Relaxed structures from a DFT study of an O vacancy near the interface of amorphous Al2O3 on bixbyite In2O3(001)

They can include metastable forms and reference structures, such as a clean host or a free molecule. Learned potentials proposed many of the starting structures, and made any amorphous part.

A periodic cell (Al44In48O137, charge +2), relaxed in r2SCAN:
229
Lattice="10.1571 0 0 0 10.1571 0 0 0 26.5713" pbc="T T T"
O 9.572 3.244 0.035
O 8.8 6.382 0.018
O 6.408 3.906 0.225
O 1.91 4.374 0.252
O 3.854 9.35 0.346
In 2.654 7.737 1.053
In 7.863 2.676 1.191
In 0.083 4.922 1.161
In 7.659 7.739 1.236
In 0.215 9.926 1.167
In 5.271 0.488 1.284
In 2.711 2.72 1.309
In 5.435 5.344 1.431
O 1.211 6.435 2.131
O 6.315 9.048 2.144
O 9.291 1.276 2.151
O 4.18 3.968 2.274
O 4.025 6.732 2.375
O 1.708 9.159 2.418
O 8.72 4.134 2.53
O 9.097 8.683 2.52
O 3.659 1.266 2.574
O 6.48 1.682 2.643
O 6.839 6.338 2.598
O 1.351 3.635 2.703
In 7.811 0.116 3.393
In 2.665 5.21 3.378
In 0.476 7.74 3.701
In 5.518 7.738 3.73
In 4.918 2.625 3.819
In 9.972 2.68 3.756
In 2.658 0.13 4.054
In 7.798 5.205 4.145
O 1.349 1.686 4.848
O 6.443 3.651 4.841
O 9.104 6.797 4.828
O 3.987 8.699 4.769
O 8.738 1.26 4.904
O 3.659 4.106 4.934
O 1.719 6.341 4.889
O 6.774 9.167 4.876
O 1.244 9.091 5.225
O 4.088 1.306 5.307
O 9.208 4.015 5.308
O 6.314 6.416 5.275
In 2.666 7.756 6.25
In 0.149 0.477 6.26
In 2.681 2.684 6.266
In 7.769 2.676 6.278
In 5.214 4.876 6.279
In 0.156 5.572 6.268
In 7.751 7.762 6.252
In 5.22 9.947 6.251
O 6.328 1.346 7.196
O 1.267 4.029 7.216
O 4.09 6.423 7.203
O 9.179 9.098 7.186
O 1.712 1.258 7.59
O 6.794 4.111 7.57
O 8.727 6.341 7.564
O 6.404 8.736 7.641
O 3.633 9.189 7.55
O 9.113 1.704 7.663
O 4.021 3.645 7.691
O 1.333 6.8 7.663
In 7.748 0.149 8.425
In 2.68 5.224 8.455
In 0.495 2.685 8.78
In 5.564 2.688 8.799
In 4.858 7.775 8.767
In 9.945 7.77 8.782
In 2.674 0.149 9.118
In 7.763 5.234 9.106
O 6.414 6.813 9.831
O 6.785 1.266 9.949
O 4.008 1.713 9.927
O 9.108 3.652 9.858
O 1.325 8.75 9.883
O 8.719 9.2 9.941
O 1.71 4.107 9.986
O 3.633 6.366 9.965
O 6.363 4.051 10.307
O 9.182 6.426 10.332
O 4.088 9.136 10.316
O 1.246 1.348 10.359
In 5.19 0.517 11.325
In 2.673 2.66 11.342
In 7.782 2.7 11.274
In 0.13 4.866 11.289
In 5.249 5.597 11.275
In 2.678 7.81 11.29
In 7.718 7.784 11.278
In 0.114 9.986 11.305
O 4.139 4.013 12.151
O 6.274 9.12 12.231
O 1.232 6.419 12.286
O 9.172 1.361 12.366
O 6.423 1.802 12.631
O 8.745 4.112 12.621
O 6.792 6.36 12.595
O 9.085 8.764 12.64
O 1.357 3.637 12.744
O 4.025 6.868 12.671
O 1.675 9.174 12.656
O 3.625 1.288 12.834
In 2.735 5.254 13.32
In 7.667 0.127 13.419
In 4.923 2.727 13.833
In 0.394 7.711 13.755
In 9.98 2.721 13.887
In 5.504 7.754 13.912
In 7.852 5.31 14.124
In 2.573 0.049 14.256
O 3.843 4.262 14.79
O 8.905 6.984 14.843
O 6.958 8.983 14.887
O 1.075 1.408 15.048
O 4.145 9.021 15.015
O 6.684 3.587 15.064
O 2.06 6.265 15.136
O 8.686 1.143 15.191
O 5.806 1.239 15.193
O 6.098 6.181 15.244
O 9.308 4.151 15.302
O 1.109 8.887 15.427
Al 7.251 2.024 15.751
Al 7.997 8.08 15.913
Al 4.79 0.131 16.073
Al 10.138 0.198 16.053
O 3.359 1.167 16.248
Al 5.979 4.763 16.215
Al 3.023 4.936 16.197
O 1.584 3.878 16.402
Al 1.642 7.346 16.521
Al 1.935 2.098 16.667
Al 0.029 4.797 16.652
O 9.146 9.08 16.886
O 4.6 4.159 17.148
O 0.113 6.528 17.125
O 7.078 7.628 17.346
O 7.416 4.895 17.357
O 0.674 1.084 17.495
O 7.281 2.081 17.524
O 2.836 6.181 17.48
O 5.542 9.915 17.609
O 1.505 8.452 17.995
O 9.712 3.943 18.24
Al 9.889 8.143 18.279
Al 7.956 3.502 18.369
Al 7.611 6.327 18.354
O 2.463 2.81 18.459
Al 4.169 3.269 18.588
Al 5.916 8.322 18.573
Al 6.522 0.857 18.673
O 4.206 7.938 18.958
Al 0.84 0.754 19.225
Al 1.05 3.636 19.225
Al 3.169 6.128 19.199
Al 2.706 8.773 19.19
O 5.057 1.889 19.394
O 8.979 6.93 19.361
O 6.328 6.67 19.467
O 9.837 9.569 19.534
O 6.89 9.475 19.561
O 2.55 0.284 19.718
O 6.913 3.957 19.705
O 4.194 4.671 19.718
O 7.807 1.525 20.006
O 1.677 5.107 19.974
O 0.366 2.238 20.128
O 2.348 7.398 20.377
Al 8.355 9.89 20.537
Al 6.008 5.42 20.662
Al 3.999 1.064 20.757
Al 6.525 2.596 20.896
Al 8.605 6.74 21.12
Al 9.245 2.317 21.447
O 3.193 2.533 21.502
Al 3.849 4.301 21.516
O 4.526 6.267 21.519
Al 1.581 6.09 21.576
O 8.167 8.392 21.621
O 5.594 1.224 21.724
O 7.412 5.657 21.745
Al 3.615 7.725 21.681
O 5.537 3.948 21.799
O 3.799 9.493 21.755
O 9.237 0.6 21.966
O 10.032 6.117 21.999
O 7.776 2.955 22.117
O 0.142 3.392 22.463
O 2.437 4.697 22.494
Al 1.841 2.88 22.718
O 2.311 7.363 22.817
O 1.622 1.011 22.9
Al 6.952 4.251 23.09
Al 3.014 10.118 23.2
Al 8.117 8.671 23.323
Al 0.076 0.333 23.392
Al 9.926 4.934 23.391
Al 5.855 1.145 23.462
O 9.845 8.855 23.893
O 7.168 10.085 23.943
O 6.102 5.527 24.085
O 4.266 0.72 24.169
O 6.179 2.719 24.174
O 8.409 4.696 24.204
O 1.694 3.14 24.523
O 0.918 5.804 24.505
O 8.012 7.409 24.492
Al 1.911 7.54 24.573
O 2.424 9.299 24.599
O 9.559 1.225 24.796
Al 4.828 5.951 25.149
Al 2.328 4.759 25.177
Al 7.492 5.883 25.236
O 4.114 4.327 25.319
Al 8.041 0.459 25.434
O 3.226 6.633 25.404
Al 9.486 7.817 25.509
Al 0.536 2.349 25.636
Al 5.317 3.034 25.674
Al 3.228 0.369 25.767
O 0.976 7.95 26.169
O 6.031 6.576 26.357
O 8.721 9.239 26.395
O 1.596 1.15 26.544
O 6.91 1.196 26.498
O 4.193 1.856 26.476

A periodic cell (Al44In48O137, charge +2), relaxed in r2SCAN:
229
Lattice="10.1571 0 0 0 10.1571 0 0 0 26.5713" pbc="T T T"
O 6.994 1.128 0.021
O 9.628 3.217 0.047
O 8.809 6.303 0.116
O 6.453 3.931 0.195
O 1.993 4.434 0.343
O 3.909 9.391 0.38
In 2.715 7.761 1.075
In 0.231 9.879 1.139
In 7.904 2.649 1.173
In 0.124 4.886 1.213
In 5.323 0.512 1.308
In 2.732 2.717 1.33
In 7.643 7.74 1.254
In 5.463 5.338 1.428
O 9.342 1.245 2.158
O 1.242 6.435 2.159
O 6.326 9.05 2.191
O 4.217 3.97 2.294
O 4.062 6.732 2.384
O 1.732 9.162 2.437
O 8.738 4.098 2.545
O 9.113 8.668 2.52
O 3.687 1.275 2.596
O 6.852 6.324 2.617
O 6.52 1.696 2.682
O 1.376 3.624 2.738
In 7.842 0.109 3.397
In 2.692 5.215 3.38
In 0.499 7.74 3.704
In 5.539 7.734 3.75
In 4.945 2.627 3.835
In 9.988 2.658 3.763
In 2.676 0.132 4.057
In 7.822 5.196 4.15
O 9.126 6.793 4.836
O 4.008 8.701 4.786
O 8.758 1.253 4.92
O 1.368 1.682 4.868
O 6.462 3.658 4.866
O 3.679 4.111 4.949
O 1.745 6.338 4.906
O 6.802 9.169 4.896
O 1.261 9.09 5.239
O 4.104 1.31 5.325
O 9.231 4.01 5.32
O 6.337 6.417 5.293
In 0.17 0.475 6.268
In 2.698 2.689 6.27
In 7.79 2.678 6.283
In 5.232 4.881 6.287
In 0.178 5.573 6.269
In 2.682 7.759 6.255
In 7.771 7.763 6.256
In 5.239 9.948 6.252
O 6.344 1.351 7.202
O 1.285 4.034 7.234
O 4.106 6.426 7.218
O 9.197 9.101 7.196
O 1.726 1.269 7.605
O 6.81 4.111 7.585
O 8.747 6.343 7.573
O 3.647 9.195 7.561
O 9.129 1.707 7.676
O 4.034 3.651 7.705
O 1.351 6.803 7.677
O 6.42 8.74 7.652
In 7.761 0.153 8.42
In 2.695 5.229 8.461
In 0.508 2.695 8.784
In 5.579 2.692 8.797
In 4.868 7.782 8.766
In 9.959 7.774 8.78
In 2.687 0.16 9.12
In 7.777 5.241 9.109
O 6.423 6.814 9.826
O 6.8 1.273 9.948
O 4.018 1.731 9.944
O 9.126 3.669 9.865
O 1.333 8.762 9.888
O 8.728 9.208 9.942
O 1.724 4.121 10.011
O 3.641 6.37 9.98
O 6.366 4.056 10.321
O 9.2 6.438 10.343
O 4.089 9.142 10.321
O 1.26 1.364 10.37
In 5.201 0.521 11.307
In 7.796 2.713 11.265
In 0.151 4.886 11.301
In 5.258 5.606 11.275
In 2.676 7.817 11.289
In 7.724 7.791 11.264
In 0.12 10 11.291
In 2.678 2.676 11.355
O 4.144 4.031 12.199
O 6.277 9.125 12.215
O 1.242 6.43 12.327
O 9.189 1.38 12.359
O 6.433 1.799 12.614
O 8.766 4.125 12.619
O 6.8 6.37 12.58
O 9.081 8.787 12.631
O 4.029 6.888 12.672
O 1.671 9.186 12.656
O 3.622 1.301 12.847
O 1.399 3.663 12.797
In 7.676 0.147 13.389
In 2.772 5.284 13.367
In 0.371 7.74 13.749
In 4.936 2.726 13.803
In 9.985 2.736 13.883
In 5.498 7.785 13.894
In 7.854 5.321 14.118
In 2.56 0.056 14.257
O 8.876 7.016 14.831
O 4.046 4.405 14.873
O 6.928 9.039 14.859
O 1.059 1.404 15.047
O 6.684 3.581 14.996
O 4.132 9.048 15.035
O 8.671 1.155 15.181
O 5.774 1.277 15.204
O 6.132 6.222 15.214
O 2.14 6.269 15.177
O 9.296 4.157 15.297
O 1.094 8.887 15.429
Al 7.24 2.038 15.746
Al 7.936 8.107 15.874
Al 10.107 0.206 16.042
Al 5.783 4.73 16.035
Al 4.761 0.174 16.082
O 3.336 1.2 16.283
O 1.591 3.876 16.345
Al 3.025 4.949 16.254
Al 1.643 7.351 16.529
Al 0.035 4.796 16.631
Al 1.895 2.103 16.675
O 9.094 9.08 16.86
O 0.122 6.522 17.066
O 4.55 4.148 17.195
O 7.28 4.869 17.276
O 6.925 7.67 17.277
O 0.632 1.089 17.49
O 7.272 2.078 17.523
O 2.795 6.168 17.56
O 5.532 9.975 17.616
O 1.489 8.459 17.994
O 9.656 3.978 18.218
Al 7.529 6.329 18.15
Al 9.866 8.187 18.248
Al 7.88 3.543 18.327
O 2.375 2.848 18.476
Al 5.861 8.417 18.529
Al 4.105 3.239 18.607
Al 6.52 0.877 18.708
O 4.214 7.985 19.01
Al 0.802 0.776 19.228
O 8.889 6.948 19.162
Al 2.677 8.775 19.211
Al 0.962 3.66 19.258
Al 3.053 6.079 19.287
O 4.997 1.87 19.398
O 6.444 6.68 19.539
O 9.799 9.592 19.511
O 6.89 9.436 19.579
O 2.504 0.294 19.721
O 6.826 3.937 19.683
O 4.126 4.641 19.752
O 7.737 1.499 20.026
O 0.29 2.254 20.126
O 1.58 5.114 20.06
O 2.303 7.41 20.401
Al 7.915 6.922 20.648
Al 8.35 9.914 20.591
Al 5.908 5.326 20.652
Al 3.962 1.056 20.788
Al 6.488 2.579 20.916
Al 9.235 2.33 21.497
O 3.124 2.518 21.53
O 4.49 6.274 21.46
Al 3.784 4.255 21.561
O 8.329 8.339 21.559
O 5.537 1.251 21.739
O 7.348 5.694 21.712
Al 1.532 6.099 21.681
Al 3.6 7.741 21.694
O 5.485 3.94 21.818
O 3.739 9.517 21.779
O 9.241 0.611 21.964
O 7.754 2.995 22.091
O 10.005 6.202 22.258
O 0.131 3.405 22.484
O 2.403 4.691 22.555
Al 1.807 2.857 22.789
O 2.353 7.322 22.854
Al 9.108 7.617 22.94
O 1.555 1.012 22.976
Al 6.918 4.234 23.129
Al 2.994 0.019 23.238
Al 0.014 0.231 23.399
Al 5.834 1.17 23.495
Al 9.95 4.854 23.541
O 0.112 8.653 23.783
O 7.02 0.019 23.995
O 6.129 5.581 24.094
O 4.176 0.903 24.166
O 6.137 2.793 24.161
O 8.388 4.584 24.252
O 8.334 7.208 24.426
O 1.615 3.201 24.578
Al 1.889 7.64 24.585
O 2.555 9.303 24.648
O 0.884 5.84 24.651
O 9.56 1.061 24.85
Al 4.84 6.029 25.149
O 4.117 4.398 25.323
Al 2.329 4.815 25.257
Al 7.526 5.826 25.27
Al 7.949 0.307 25.395
O 3.22 6.691 25.435
Al 0.514 2.252 25.637
Al 5.302 3.097 25.665
Al 9.553 7.658 25.656
Al 3.288 0.409 25.788
O 1.01 8.033 26.272
O 6.081 6.61 26.359
O 8.701 9.105 26.362
O 4.244 1.901 26.511
O 1.643 1.147 26.551

A periodic cell (Al44In48O137, charge +2), relaxed in r2SCAN:
229
Lattice="10.1571 0 0 0 10.1571 0 0 0 26.5713" pbc="T T T"
O 9.559 3.233 0.043
O 8.776 6.368 0.022
O 6.397 3.897 0.229
O 1.908 4.398 0.256
O 3.829 9.336 0.349
In 2.624 7.728 1.049
In 7.848 2.667 1.197
In 0.069 4.92 1.154
In 7.639 7.731 1.239
In 0.194 9.914 1.165
In 5.243 0.478 1.293
In 2.692 2.724 1.299
In 5.411 5.34 1.424
O 1.188 6.433 2.138
O 6.296 9.043 2.148
O 9.275 1.268 2.154
O 4.164 3.964 2.275
O 4.002 6.729 2.373
O 1.688 9.155 2.422
O 8.708 4.13 2.532
O 9.078 8.677 2.524
O 3.637 1.268 2.575
O 6.462 1.676 2.648
O 6.816 6.331 2.598
O 1.338 3.631 2.701
In 7.796 0.114 3.396
In 2.646 5.209 3.377
In 0.462 7.742 3.706
In 5.499 7.735 3.73
In 4.903 2.627 3.82
In 9.958 2.68 3.755
In 2.641 0.133 4.054
In 7.787 5.206 4.144
O 6.43 3.655 4.844
O 9.091 6.799 4.833
O 3.974 8.703 4.772
O 8.726 1.263 4.907
O 1.335 1.693 4.855
O 3.647 4.112 4.937
O 1.708 6.344 4.895
O 6.76 9.167 4.878
O 1.231 9.096 5.23
O 4.072 1.31 5.309
O 9.2 4.019 5.311
O 6.303 6.42 5.277
In 5.209 9.953 6.25
In 0.14 0.485 6.263
In 2.671 2.692 6.269
In 7.76 2.683 6.278
In 5.204 4.883 6.279
In 0.146 5.577 6.273
In 2.657 7.763 6.253
In 7.739 7.767 6.253
O 6.317 1.355 7.191
O 1.261 4.04 7.23
O 4.083 6.431 7.212
O 9.169 9.107 7.189
O 1.704 1.269 7.598
O 6.787 4.122 7.574
O 8.72 6.353 7.571
O 6.395 8.745 7.642
O 3.623 9.199 7.556
O 9.106 1.715 7.667
O 4.011 3.655 7.695
O 1.326 6.809 7.67
In 7.74 0.158 8.42
In 2.675 5.235 8.462
In 0.489 2.697 8.787
In 5.56 2.702 8.797
In 4.85 7.788 8.771
In 9.941 7.784 8.784
In 2.669 0.167 9.125
In 7.757 5.25 9.112
O 6.412 6.83 9.835
O 6.786 1.284 9.936
O 4.001 1.739 9.939
O 9.112 3.68 9.86
O 1.321 8.764 9.892
O 8.716 9.216 9.945
O 1.708 4.125 10.007
O 3.628 6.378 9.978
O 6.351 4.067 10.315
O 9.188 6.443 10.341
O 4.079 9.152 10.321
O 1.243 1.368 10.371
In 5.192 0.534 11.313
In 7.794 2.72 11.261
In 0.144 4.896 11.308
In 5.249 5.619 11.283
In 2.669 7.825 11.299
In 7.723 7.799 11.283
In 0.109 9.999 11.309
In 2.667 2.685 11.359
O 4.128 4.052 12.202
O 6.276 9.141 12.223
O 1.24 6.439 12.33
O 9.178 1.381 12.366
O 6.426 1.822 12.591
O 8.765 4.127 12.618
O 6.798 6.371 12.592
O 4.022 6.896 12.681
O 9.084 8.781 12.653
O 1.669 9.196 12.665
O 3.621 1.326 12.842
O 1.394 3.672 12.799
In 7.664 0.157 13.416
In 2.756 5.296 13.391
In 4.944 2.771 13.792
In 0.394 7.741 13.785
In 9.988 2.734 13.892
In 5.503 7.788 13.899
In 7.874 5.325 14.128
In 2.55 0.086 14.258
O 4.071 4.458 14.886
O 8.922 6.986 14.864
O 6.951 9.01 14.871
O 6.695 3.619 15.006
O 4.149 9.083 14.999
O 5.821 1.302 15.119
O 1.048 1.411 15.063
O 8.673 1.148 15.194
O 2.071 6.264 15.201
O 9.323 4.162 15.301
O 6.174 6.268 15.252
O 1.126 8.893 15.459
Al 7.26 2.069 15.738
Al 7.939 8.052 15.891
Al 4.781 0.236 16
Al 10.11 0.177 16.064
Al 5.82 4.767 16.073
O 3.354 1.246 16.211
Al 3.053 4.981 16.274
O 1.626 3.9 16.388
Al 1.684 7.364 16.589
Al 1.904 2.105 16.698
Al 0.049 4.798 16.656
O 9.103 9.036 16.867
O 4.575 4.161 17.227
O 0.165 6.51 17.174
O 7.304 4.923 17.291
O 6.974 7.683 17.343
O 0.647 1.051 17.498
O 7.281 2.144 17.508
O 3.034 6.294 17.507
O 5.626 10.121 17.493
O 1.428 8.454 18.051
O 9.668 3.907 18.176
Al 7.906 3.591 18.314
Al 7.332 6.314 18.331
Al 9.807 8.071 18.262
Al 5.88 8.597 18.378
O 2.381 2.78 18.474
Al 4.068 3.281 18.643
Al 6.531 0.971 18.681
O 4.224 8.246 18.796
Al 3.932 6.394 19.063
Al 0.77 0.693 19.228
Al 2.629 8.738 19.242
Al 0.943 3.584 19.255
O 5.847 6.456 19.26
O 8.72 6.907 19.32
O 5.006 1.906 19.42
O 6.827 9.512 19.533
O 9.754 9.507 19.538
O 6.887 3.965 19.705
O 2.467 0.25 19.771
O 4.062 4.662 19.791
O 7.747 1.516 20.024
O 0.27 2.161 20.119
O 1.351 4.938 20.164
O 2.582 7.25 20.3
Al 8.29 9.884 20.541
Al 5.979 5.375 20.728
Al 3.959 1.026 20.771
Al 6.487 2.588 20.904
Al 8.612 6.737 21.119
Al 9.215 2.309 21.462
O 3.151 2.486 21.532
Al 3.791 4.225 21.53
Al 1.567 6.025 21.508
O 4.653 6.335 21.595
O 8.104 8.382 21.613
O 5.561 1.207 21.735
O 7.406 5.667 21.702
Al 3.618 7.69 21.742
O 5.499 3.926 21.82
O 3.764 9.474 21.771
O 9.174 0.587 21.978
O 10.018 6.184 22.04
O 7.742 2.95 22.119
O 0.107 3.383 22.489
O 2.458 4.689 22.564
Al 1.8 2.871 22.74
O 2.244 7.353 22.772
O 1.568 0.999 22.919
Al 6.925 4.196 23.135
Al 2.966 10.112 23.202
Al 8.074 8.648 23.321
Al 0.022 0.32 23.395
Al 9.9 4.953 23.381
Al 5.814 1.118 23.47
O 9.803 8.842 23.894
O 7.123 10.059 23.955
O 6.09 5.493 24.09
O 4.219 0.716 24.173
O 6.158 2.691 24.186
O 8.389 4.682 24.203
O 1.671 3.121 24.544
O 0.883 5.798 24.519
O 7.982 7.389 24.494
Al 1.872 7.515 24.545
O 2.4 9.271 24.595
O 9.514 1.21 24.804
Al 4.806 5.931 25.137
Al 2.311 4.75 25.162
Al 7.47 5.864 25.243
O 4.1 4.309 25.338
Al 8.002 0.436 25.442
O 3.205 6.615 25.356
Al 9.46 7.801 25.507
Al 0.502 2.326 25.634
Al 5.298 3.016 25.69
Al 3.198 0.35 25.767
O 0.951 7.939 26.167
O 6.003 6.565 26.349
O 8.691 9.22 26.399
O 1.569 1.132 26.542
O 6.881 1.187 26.507
O 4.169 1.839 26.482

A periodic cell (Al44In48O137, charge +2), relaxed in r2SCAN:
229
Lattice="10.1571 0 0 0 10.1571 0 0 0 26.5713" pbc="T T T"
O 9.531 3.315 0.015
O 8.826 6.402 0.03
O 1.585 1.285 0.084
O 6.388 3.95 0.22
O 1.858 4.343 0.219
O 3.835 9.439 0.349
In 2.705 7.786 1.099
In 7.86 2.712 1.192
In 0.081 4.96 1.19
In 7.662 7.782 1.233
In 0.237 9.964 1.175
In 5.288 0.535 1.253
In 2.705 2.744 1.346
In 5.455 5.388 1.457
O 6.317 9.09 2.148
O 9.297 1.311 2.16
O 1.246 6.454 2.153
O 4.179 4.009 2.273
O 4.055 6.766 2.418
O 1.721 9.191 2.442
O 8.717 4.161 2.542
O 9.108 8.713 2.525
O 3.686 1.296 2.58
O 6.485 1.722 2.638
O 6.866 6.378 2.613
O 1.35 3.679 2.722
In 7.815 0.147 3.389
In 2.675 5.242 3.403
In 0.483 7.765 3.709
In 5.539 7.775 3.746
In 4.926 2.65 3.823
In 9.974 2.701 3.764
In 2.674 0.155 4.063
In 7.804 5.229 4.16
O 9.114 6.819 4.84
O 3.997 8.723 4.79
O 8.742 1.279 4.912
O 1.355 1.706 4.852
O 6.447 3.673 4.85
O 3.666 4.122 4.944
O 1.722 6.364 4.91
O 6.788 9.195 4.887
O 1.251 9.113 5.237
O 4.097 1.329 5.318
O 9.21 4.033 5.32
O 6.32 6.438 5.29
In 0.151 0.49 6.264
In 2.683 2.698 6.275
In 7.771 2.69 6.285
In 5.218 4.894 6.289
In 0.159 5.589 6.279
In 2.668 7.775 6.264
In 7.757 7.781 6.262
In 5.223 9.963 6.263
O 6.332 1.358 7.207
O 1.267 4.04 7.225
O 4.089 6.435 7.215
O 9.185 9.111 7.202
O 1.713 1.269 7.599
O 6.791 4.119 7.578
O 8.725 6.351 7.574
O 3.635 9.202 7.566
O 9.112 1.712 7.67
O 4.021 3.657 7.701
O 1.334 6.813 7.679
O 6.405 8.748 7.653
In 7.751 0.157 8.435
In 2.677 5.231 8.464
In 0.493 2.689 8.787
In 5.558 2.69 8.805
In 4.857 7.783 8.778
In 9.94 7.774 8.795
In 2.664 0.151 9.13
In 7.757 5.238 9.113
O 6.408 6.813 9.842
O 4.002 1.711 9.935
O 9.1 3.65 9.864
O 1.319 8.751 9.901
O 6.776 1.264 9.959
O 1.706 4.106 9.995
O 3.629 6.367 9.975
O 8.712 9.202 9.959
O 6.355 4.049 10.314
O 9.173 6.425 10.341
O 4.077 9.134 10.331
O 1.234 1.344 10.372
In 5.184 0.51 11.332
In 2.665 2.653 11.348
In 7.77 2.693 11.279
In 0.117 4.86 11.292
In 5.238 5.59 11.28
In 2.667 7.805 11.301
In 7.714 7.78 11.29
In 0.108 9.976 11.327
O 4.132 4.003 12.162
O 6.266 9.112 12.244
O 1.219 6.412 12.282
O 9.157 1.348 12.379
O 6.415 1.792 12.643
O 8.726 4.105 12.62
O 6.778 6.355 12.602
O 1.342 3.625 12.748
O 4.01 6.854 12.681
O 9.08 8.748 12.666
O 1.662 9.155 12.685
O 3.614 1.274 12.84
In 2.717 5.242 13.315
In 7.655 0.113 13.434
In 4.91 2.705 13.842
In 0.389 7.68 13.785
In 9.962 2.709 13.884
In 5.494 7.737 13.917
In 7.828 5.297 14.128
In 2.569 0.036 14.271
O 3.817 4.24 14.796
O 8.881 6.971 14.865
O 6.938 8.972 14.907
O 4.13 8.979 15.028
O 1.053 1.4 15.055
O 6.662 3.561 15.085
O 1.967 6.231 15.119
O 8.666 1.128 15.213
O 5.788 1.207 15.204
O 6.073 6.156 15.244
O 9.3 4.156 15.276
O 1.112 8.876 15.469
Al 7.223 1.996 15.772
Al 7.977 8.07 15.932
Al 4.78 0.087 16.083
Al 10.118 0.189 16.064
O 3.342 1.124 16.206
Al 5.943 4.743 16.222
Al 2.997 4.916 16.187
O 1.563 3.868 16.464
Al 1.645 7.347 16.53
Al 0.003 4.807 16.627
Al 1.938 2.06 16.663
O 9.137 9.062 16.901
O 0.113 6.523 17.136
O 4.573 4.136 17.172
O 7.369 4.888 17.367
O 2.917 6.235 17.386
O 7.046 7.622 17.363
O 0.663 1.063 17.503
O 7.232 2.054 17.548
O 5.486 9.887 17.651
O 1.515 8.379 18.095
O 9.646 3.892 18.165
Al 9.881 8.127 18.293
O 2.481 2.726 18.436
Al 7.909 3.487 18.366
Al 7.59 6.317 18.36
Al 4.155 3.255 18.63
Al 5.892 8.311 18.61
Al 6.48 0.842 18.714
O 4.166 7.885 19.037
Al 1.011 3.55 19.058
Al 3.225 6.154 19.102
Al 0.817 0.729 19.238
Al 2.679 8.767 19.325
O 5.046 1.88 19.433
O 8.965 6.916 19.367
O 6.323 6.664 19.492
O 9.812 9.551 19.548
O 1.586 5.106 19.633
O 6.876 9.463 19.586
O 2.497 0.291 19.743
O 6.913 3.951 19.731
O 4.151 4.699 19.736
O 7.8 1.508 20.046
O 0.346 2.24 20.093
O 2.364 7.297 20.525
Al 8.35 9.903 20.57
Al 6.057 5.418 20.704
Al 4.007 1.057 20.833
Al 6.548 2.59 20.95
Al 8.595 6.775 21.128
Al 1.445 5.868 21.197
Al 9.277 2.301 21.473
O 3.245 2.598 21.52
Al 3.901 4.361 21.551
O 4.632 6.248 21.612
O 8.155 8.407 21.646
O 3.881 9.503 21.604
Al 3.729 7.705 21.708
O 5.616 1.245 21.774
O 5.579 3.957 21.826
O 7.456 5.661 21.774
O 10.067 6.151 21.943
O 9.297 0.59 22.012
O 7.821 2.966 22.146
O 2.383 4.827 22.295
O 0.199 3.418 22.418
Al 1.864 2.798 22.676
O 1.719 0.941 22.792
Al 7.01 4.27 23.109
O 2.771 7.934 23.145
Al 3.001 9.81 23.217
Al 8.143 8.704 23.347
Al 0.205 0.3 23.45
Al 10.033 4.979 23.368
Al 5.829 1.1 23.509
O 9.869 8.829 23.902
O 7.208 10.113 23.967
O 4.281 0.494 24.164
O 6.144 2.703 24.184
O 8.502 4.751 24.186
O 6.15 5.511 24.153
O 1.055 5.902 24.44
O 1.71 3.178 24.469
O 8.012 7.44 24.517
Al 1.972 7.699 24.737
O 9.636 1.245 24.811
O 2.113 9.587 24.771
Al 2.323 4.789 25.186
Al 4.861 6.055 25.18
O 4.093 4.437 25.256
Al 7.548 5.897 25.256
Al 8.091 0.506 25.437
Al 9.495 7.85 25.527
Al 5.287 3.131 25.645
O 3.287 6.783 25.584
Al 0.554 2.431 25.667
Al 3.199 0.466 25.765
O 0.957 7.946 26.263
O 4.182 1.934 26.419
O 6.077 6.633 26.39
O 8.745 9.275 26.403
O 6.952 1.215 26.515
